First-principles data

compound; space group; system; functional; remark; result
PbSnTe₂; P4/nmm; neutral Pb monovacancy, supercell size: 32 atoms; r2SCAN; -; "theoretical largest energy gap near the Fermi level 0.446 eV; theoretical HOMO-LUMO energy gap ΔE_HL 0.000 eV"
SnSSe; P3m1; As substituting for S (site 3 of 3), 1 in every 12 substituted; PBE+D3(BJ); -; "net spin magnetisation per cell 1 μB; largest atomic spin magnetic moment 0.152 μB"
Al₄Ga₂AsP₂Sb₃; Pm; -; PET-OMat-S (machine-learned potential); -; "longitudinal wave velocity of the polycrystalline aggregate 5.016 km/s; transverse sound velocity v_t of the polycrystalline aggregate 2.871 km/s; Debye temperature from elastic constants 321.6 K"
HgZn₂Mg₃O₆; C2; (100) facet, 14.7-Å-thick slab; PBE; doubtful: it includes the strain energy of another functional's geometry; surface formation energy 1.10 J m-2